Computed values

Q: What does optB88-vdW//rev-vdW-DF2 give for the Hf(NH$_{3}$)Br* fragmentation step giving HfBr* + NH$_{3}$* on a HfN(100) slab with an Hf/N mixed termination (remark: the same calculation in rev-vdW-DF2 missed its lab check)?
A: The activation energy from the adsorbed reactant is 0.75 eV.

Task: estimate the r2SCAN with a full core hole result for an O atom (neighbours Ga at 1.81 Å (which has 4 O), Zn at 1.90 Å (4 O), Zn at 1.90 Å (4 O); 3.13 Å from the defect) at an O vacancy (charge +2; the missing O was bonded to 2 Ga and 2 Zn; nearest metals Ga at 2.1 Å, Zn at 2.2 Å, Ga at 2.4 Å, Ga at 3.5 Å and Zn at 3.5 Å) in amorphous Ga-Zn-O with Ga:Zn = 2:1 (remark: such values missed their lab check; a learned potential made the glass; includes a lasting rearrangement of the glass).
Answer: O K-edge absorption onset shift relative to the same atom without the defect -0.63 eV and centre-of-gravity shift of the O K-edge absorption spectrum with respect to the same atom in the defect-free cell 0.23 eV

Task: estimate the HSE06 on r2SCAN geometries result for an O atom (bonded to 3 In and 1 Zn; 3.81 Å from the defect) at interstitial H (charge -1; as a hydroxyl; nearest metals Zn at 2.3 Å, In at 2.5 Å, Zn at 2.5 Å, In at 2.7 Å and In at 3.0 Å) in amorphous mixed oxide of indium, gallium and zinc in the atomic proportions 3:1:1 (remark: such values missed their lab check; a learned potential made the glass; metals trap two of the electrons, and in HSE06 such forms are almost never as stable as charge +1).
Answer: ¹⁷O C_Q 1.77 MHz

Q: What does r²SCAN give for an O atom (neighbours Zn at 1.94 Å (which has 4 O), Zn at 2.02 Å (4 O), Zn at 2.13 Å (3 O), In at 2.15 Å (5 O); 2.59 Å from the defect) at an O vacancy (charge 0; the missing O was bonded to 1 In and 3 Zn; nearest metals Zn at 1.5 Å, Zn at 1.6 Å, Zn at 1.6 Å, In at 2.4 Å and Zn at 3.6 Å) in amorphous In-Ga-Zn oxide (In:Ga:Zn = 1:1:4) (remark: not checked against measurements; a learned potential made the glass; with the core hole its sign may differ)?
A: The ΔE$_{B}$(O 1s, initial state) with respect to the pristine-film O average is 0.33 eV and the O 1s binding energy shift without final-state effects, relative to the same atom in the absence of the defect is 0.27 eV.

Task: estimate the HSE06-D3(BJ)//r2SCAN+rVV10 result for the reaction O-Ta(NMe2)4* + H2S → O-Ta(NMe2)3(SH)* + HNMe2 (co-reactant's ligand exchange; following O-H* + Ta(NMe2)5 → O-Ta(NMe2)4* + HNMe2; the grafted Ta is bonded to one O of the surface) on (101)-oriented alpha-cristobalite SiO$_{2}$ with a silanol number of 4.9 OH/nm2 (all single silanols) (lateral cell size 1.63 nm²) (remark: r2SCAN+rVV10 missed its lab check on barriers; a lower path may exist).
Answer: activation energy from the adsorbed state 0.15 eV, ΔE$_{TS}$ (vs. separated reactants) -0.32 eV, reverse barrier height measured from the adsorbed product state 0.99 eV and effective barrier with desorption included (largest climb from any state to a later one along the reaction path) 0.71 eV

Q: What does HSE06 on r2SCAN geometries give for an O atom (bonded to 1 In, 1 Ga and 2 Zn; 2.48 Å from the defect) at an O vacancy with one H 2.7 Å away (charge -1; as H on metal; the missing O was bonded to 1 In and 2 Zn; the metals nearest to the vacant site are Zn at 1.2 Å, Zn at 1.8 Å, In at 2.3 Å, Ga at 2.9 Å and Ga at 2.9 Å) in amorphous-phase InGaZnO$_{4}$ (remark: such values missed their lab check; a learned potential made the glass; metals trap two of the electrons, and in HSE06 such forms are almost never as stable as charge +1)?
A: The ¹⁷O C_Q is -3.23 MHz.

Task: estimate the PBEsol on r2SCAN geometries result for Ru interstitial in a-CaMgSi$_{2}$O$_{6}$ (charge state 0, averaged over cells) (remark: not checked against measurements; a learned potential made the glass).
Answer: overall barrier to travel 10 Å from the most stable position 2.33 eV

Q: What does DD-r2SCAN give for Ag$_{\mathrm{Ga}}$ in CuAu-I ordered GaInAs$_{2}$ (chemically ordered alloy, most stable configuration at every charge state) (remark: the spin is unsure; not checked against measurements)?
A: The (0/1-) thermodynamic transition level above the valence band edge is 0.18 eV, the pressure coefficient of ε(0/-1) − E$_{V}$ is 5 meV/GPa and the pressure coefficient of the (0/-1) transition level relative to the conduction band, as depth below the CBM is 95 meV/GPa.

Q: What does HSE give for Ti$_{\mathrm{Hf}}$-V$_{\mathrm{O}}$ in HfO$_{2}$ (hafnium oxide) (space group Pca2$_{1}$) (charge -2, spin 1, on the O site with 4 Hf at a mean 2.18 Å, about C1 symmetry, nucleus: Hf with 6 O at 2.03 to 2.23 Å, 3.72 Å from the atom with the most spin) (remark: hardly checked against measurements for such a metal; the electron may be partly the host's own; the isotropic part lacks core polarization)?
A: The Hf-177 isotropic HFCC is 6.44 MHz and the ¹⁷⁷Hf anisotropic hyperfine parameter b (A∥ = a + 2b) is 0.68 MHz.

Task: estimate the rev-vdW-DF2 result for CO$_{2}$ on the Al/Cu-terminated (101) facet of the θ phase of CuAl$_{2}$.
Answer: nearest surface Al distance from adsorbate O 1.87 angstrom, nearest surface Al distance from adsorbate C 2.08 angstrom and d$_{max}$(O-C) within the adsorbate 1.31 angstrom

Q: What does PBEsol ΔSCF on r2SCAN+rVV10 geometries give for a C atom (in C4H10AlO; bonded to 3 H and C; one of 2 alike) of the adsorbed product of the step O-AlEt2* + H2O2 → O-AlEt(OEt)* + H2O (earlier: AlEt3 monomer binds at O-H and loses Et as C2H6) on hydroxylated α-Al2O3(0001), with 15.3 bridging OH per nm² (coverage 0.73 per nm²) (remark: its lab check passed, but had no case like this; the product may have lower forms)?
A: The C 1s binding energy (referenced to the vacuum level of the adsorbate-free surface, calibrated to one measured line) is 288.83 eV.

Q: What does LAK + Landauer transport give for Cl solutes at the coherent Σ3 (112) twin, tilt axis [1$\bar{1}$0], in bcc W (replacing W, 2.71 solute atoms per nm²) (remark: the same calculation in r2SCAN missed its lab check on pure metals' clean boundaries; may not be converged)?
A: The excess specific resistance relative to the clean boundary is 0.61 fΩ m², the RA product is 1.71 fΩ m², the 1 − T̄ (T̄ = mean electron transmission probability) is 55.6 % and the Landauer conductance per unit area is 0.3248 ×10¹⁵ S/m².

Q: What does r²SCAN give for one excess Pd atom in ZrB$_{2}$ (zirconium boride) (space group P6/mmm) (on a B site, having kicked out the B atom)?
A: The Pd site moment, m(Pd) is 0 μB, the V$_{rel}$ is 27.7 Å³, the nearest Pd–B separation is 2.07 angstrom and the nearest Pd–Zr separation is 2.66 angstrom.

Q: What does HSE give for Rh on Al's site in InAl3As4 (space group P-43m) (an ordered alloy) (remark: less sure for a partly filled d or f shell)?
A: The (1+/0) thermodynamic transition level above the valence band edge is 0.49 eV, the (1+/0) thermodynamic transition level below the conduction band edge is 1.66 eV, the (0/1-) thermodynamic transition level above the valence band edge is 1.10 eV, the (0/1-) thermodynamic transition level below the conduction band edge is 1.05 eV, the (1-/2-) thermodynamic transition level above the valence band edge is 1.78 eV and the (1-/2-) thermodynamic transition level below the conduction band edge is 0.37 eV.

Q: What does HSE give for Ge$_{\mathrm{Al}}$-Zn$_{\mathrm{Al}}$ in wurtzite AlN (space group P6$_{3}$mc) (lowest formation energy configuration for each q) (remark: not checked against measurements)?
A: The change in defect formation energy at -1.5% volumetric strain under hydrostatic deformation, charge state 0 is 85 meV, the change in defect formation energy at +1.5% volumetric strain under hydrostatic deformation, charge state 0 is -83 meV, the E$_{form}$(ε$_{biax}$ = -2%) − E$_{form}$(ε$_{biax}$ = 0), (001) plane, q = 0 is 128 meV, the E$_{form}$(ε$_{biax}$ = +2%) − E$_{form}$(ε$_{biax}$ = 0), (001) plane, q = 0 is -134 meV, the E$_{form}$(ε = -1%) − E$_{form}$(ε = 0), uniaxial σ ∥ [100], q = 0, lowest-energy orientation is 20 meV and the E$_{form}$(ε = +1%) − E$_{form}$(ε = 0), uniaxial σ ∥ [100], q = 0, lowest-energy orientation is -28 meV.

Task: estimate the r2SCAN+rVV10 result for the reaction P=O + H2 → P(H)-OH of one molecule with one P=O bond in borophosphosilicate glass (BPSG) with 3 B and 2 P atoms per 14 Si atoms (Si$_{28}$B$_{6}$P$_{4}$O$_{75}$ cell) (at one 1.45 Å bond picked for a low product, with the attacked P bonded to 4 O, and the double bond's O to 1 P, at the transition state) (remark: the glass is a bond-switching model; other bonds change too).
Answer: net charge on the attacked P by Bader partitioning 3.66 e, Bader charge on the O atom of the double bond -1.38 e, AIM charge on the attacking hydrogen atom from the reactant molecule -0.41 e and QTAIM charge of the transferred H atom 0.43 e

Task: estimate the ωB97X-D3(BJ) result for the gas-phase protolysis Al(N(CH$_{3}$)$_{2}$)3 + N$_{2}$H$_{4}$ → Al(N(CH$_{3}$)$_{2}$)2(NH$_{2}$NH) + HN(CH$_{3}$)$_{2}$.
Answer: activation entropy at 298 K and 1 bar relative to the separated reactants on the singlet surface -160.4 J/(mol K) and ZPE(TS) − ΣZPE(isolated reactants) for the singlet path -5.7 kJ mol⁻¹

Task: estimate the r²SCAN result for Be-doped monoclinic ZrO$_{2}$ (P21/c) with Be on 3.12% of cation sites and charge-compensating vacancies on 1.56% of O sites (in-plane lattice fixed to the polar phase's (001) plane at -2% biaxial strain, most stable orientation of this phase, one Zr$_{31}$BeO$_{63}$ special quasirandom structure) (remark: not checked against measurements).
Answer: energy referenced to the polar Pca21 film -57.8 meV per formula unit

Task: estimate the r2SCAN on HSE06 geometries result for B on Mg's site next to a vacancy of O in MgO (space group Fm-3m) (charge +2, spin 1/2, about Cs symmetry, nucleus: Mg with 5 O at 2.03 to 2.10 Å, with the most spin) (remark: the isotropic part lacks core polarization).
Answer: A$_{iso}$(²⁵Mg) -17.5 MHz and axial component b of the ²⁵Mg hyperfine tensor (A$_{∥}$ = A$_{iso}$ + 2b) -2.01 MHz

Q: What does RPBE ΔSCF on r2SCAN+rVV10 geometries give for a surface Ta atom (bonded to 5 N, and to F of the adsorbate; 0.5 Å below the adsorbate-free surface's top heavy atom) beside adsorbed atomic F on TaN(100) (cubic, clean, distorted) (coverage = 0.65/nm2) (remark: its lab check passed, but had no case like this; the thin slab distorts; the surface is metastable, as it has a lower form; the slab is probably too thin, so it may be 0.4 eV off)?
A: The binding energy offset of the tantalum 4f7/2 photoemission peak from the substrate's own peak is 0.23 eV.

Q: What does r2SCAN on HSE06 geometries give for Mn$_{\mathrm{Sn}}$ in rutile SnO$_{2}$ (space group P4$_{2}$/mnm) (charge 0, spin 3/2, about D2h symmetry, nucleus: O with 1 Mn at 1.96 Å and 2 Sn at 2.09 Å, 1.96 Å from the atom with the most spin, mean of 2 alike)?
A: The eQV_zz/h at the ¹⁷O nucleus is 7.04 MHz and the integrated spin magnetization in the atom's Voronoi volume is 0.004 electrons.

Task: estimate the r²SCAN result for a freestanding NW (wire axis ∥ [110], D = 1.71 nm) of TiAl intermetallic (space group P4/mmm) (4-atom-cell indexing, 40-atom axial period of stoichiometry Al$_{20}$Ti$_{20}$) (remark: this method missed its lab check on elements' work functions; magnetic here, unlike the bulk, perhaps spuriously).
Answer: work function 4.19 eV

Q: What does r2SCAN+rVV10 give for an Y adatom on bare InP(110) (remark: this method missed its lab check on barriers; a lower site may have been missed; the adatom is metastable, as it's lower once it enters or rearranges the surface; it may sink or react before it hops; it lies within the top layers, so is no ordinary adatom)?
A: The E$_{a}$ for hopping along the fast-diffusion direction is 0.809 eV and the hopping diffusion barrier E$_{hop}$ along the next-easiest direction after the easiest is 1.521 eV.

Task: estimate the r2SCAN + transition-state theory with a kT/h prefactor result for an O vacancy near the interface of Al2O3 on Ga-terminated GaSb(001) (0.2 Å into the amorphous Al2O3 from interface 1, the upper cation-terminated (001) face of GaSb against Al2O3, total charge +1, reaction: H in the O vacancy → the vacancy + H on a nearby anion) (remark: one path at one site in one model; the products have a lower arrangement; not checked against measurements).
Answer: log10 of the ZPE-corrected reverse rate constant in s⁻¹ at 125 °C 7.5 and log10 of the ZPE-corrected reverse rate constant in s⁻¹ at 400 °C 9.9

Q: What does PBEsol on HSE06 geometries give for Cu on La's site in hexagonal La2O3 (space group P-3m1) (charge -1, spin 1/2, about Cs symmetry, nucleus: La with 7 O at 2.34 to 2.94 Å, 5.01 Å from the atom with the most spin) (remark: hardly checked against measurements for such a metal; the isotropic part lacks core polarization)?
A: The ¹³⁹La isotropic hyperfine coupling constant is 10.6 MHz and the anisotropic ¹³⁹La hyperfine coupling constant b (A∥ = a + 2b) is 3.60 MHz.

Task: estimate the LC-ωPBE-D3(BJ)/SMD//B3LYP-D4 result for Ta-N bond breaking by aqueous H$_{3}$PO$_{4}$ etchant on surface-oxidized Ta nitride (surface cluster model TaO(OH)$_{2}$-NHTaO(OH)$_{2}$) (plus 3 explicit H2O, etchant conc. 1 M, route beginning with attachment of the incoming group to the metal) (remark: this method missed its lab check; another path, with a much lower barrier, may be taken instead; rough, as its top isn't a saddle; the metal has fewer neighbors than in many solids, so may react far more easily than its film; the metal may hold too few waters; ωB97M-V's barriers on metals are below measured ones; forms with a further bridge, which can be much lower, were left out).
Answer: activation free energy at 25 °C (largest rise from the reactants or any earlier minimum) 49.3 kJ mol⁻¹ and log10 of the Eyring rate constant per bond (s⁻¹) at 25 °C and 1 M etchant 4.1

Q: What does harmonic transition-state theory on rev-vdW-DF2 give for the surface reaction SiH$_{2}$I$_{2}$* → SiH$_{2}$I* + I* over CoSi(100) (Co/Si termination) at an iPr-dad coverage of 0.6 per nm² (1.56 nm² cell, iPr-dad: 1,4-diisopropyl-1,4-diazabutadiene) (remark: this method missed its lab check on clean surfaces' barriers)?
A: The log10 of the reverse rate constant in s⁻¹ at 300 °C, per site at unit coverages is 5.7 and the log10 of the probability of reaction per impinging gas molecule at 300 °C, provided the layer does not block it is 0.0.

Q: What does r2SCAN+rVV10 give for the reaction N2H4 → NHNH2* + H* (dissociative adsorption) on Nb(110) surface, no adsorbates or surface termination groups (lateral cell area of 1.23 nm²)?
A: The zero-point vibrational energy (ZPVE) correction to the barrier height, measured from the adsorbed state is -0.17 eV, the zero-point energy correction to the transition-state energy relative to the separated reactants is -0.11 eV, the change in the pre-reaction adsorption energy on including ZPE is 0.06 eV and the ZPE correction to the reaction energy, separated reactants → product is -0.06 eV.

Task: estimate the harmonic transition-state theory on optB88-vdW//rev-vdW-DF2 result for N$_{2}$H$_{4}$* → 2 NH$_{2}$* on Rh(111) with 1.9 EtCp/nm² preadsorbed (lateral cell area: 1.57 nm²) (remark: the same calculation in rev-vdW-DF2 missed its lab check on clean surfaces' barriers).
Answer: log10 of the rate constant of the forward reaction in s⁻¹ at 200 °C 8.3, log10 of the rate constant of the forward reaction in s⁻¹ at 300 °C 8.9, log10 of the rate constant of the forward reaction in s⁻¹ at 400 °C 9.4 and log10 of the reverse rate constant in s⁻¹ at 300 °C, per site at unit coverages -1.5

Task: estimate the ωB97M-V//ωB97X-D3(BJ) result for gaseous CrCp(OH)⁺ (cation of: (cyclopentadienyl)(hydroxo)chromium).
Answer: spin multiplicity of the lowest electronic state 4

Q: What does PBEsol ΔSCF on HSE06 geometries give for a C atom (bonded to 1 H at 1.07 Å and 3 Si at 1.82 to 1.85 Å; bonded to the added H; 1.5 Å into the 4H-SiC from the interface at the Si face (0001) of 4H-SiC) at a regular C-C bond with added 2 H (charge 0; 0.6 Å into the 4H-SiC from the interface at the Si face (0001) of 4H-SiC) in a stack of SiO$_{2}$ on 4H-SiC(0001) and (000-1) (model 4) (remark: atoms' shifts narrowly missed their lab check; one small model of the interface; the named bond stays whole, and another breaks)?
A: The C 1s CLS vs. the mean BE inside defect-free 4H-SiC is -0.37 eV, the initial-state C 1s CLS vs. the mean line of the defect-free 4H-SiC interior is -0.85 eV and the core-hole screening component of the carbon 1s XPS shift from the mean peak position inside the 4H-SiC without the defect is 0.48 eV.

Task: estimate the RPBE//r2SCAN+rVV10 result for the etch step *RuO3 + *O → RuO4(g) (the Ru is an adatom, and takes O from the terrace) on Ru(10$\bar{1}$0) with a terrace O coverage of 1.1 nm⁻² (A = 0.92 nm² per surface cell) (remark: not checked against measurements; its electronic state is in doubt; r2SCAN+rVV10's magnetism here may be an artefact).
Answer: reaction energy to the separated products 5.29 eV, ΔE to the adsorbed final state, prior to desorption 0.11 eV and energy of the desorbed gaseous product relative to its adsorbed state 5.18 eV